With GGA-PBEsol, we obtain for a thin film exposing the (001) face of Bi4Pt2Rh (roughly 12 angstroms thick, using the ordered phase's crystallographic axes) a work function of 4.26 eV.